HSE06 run on Al₄Cu₂Rh in No. 65 finished: D(E) averaged from about 0.2 eV below to about 0.2 eV above EF = 0.206 states/eV per atom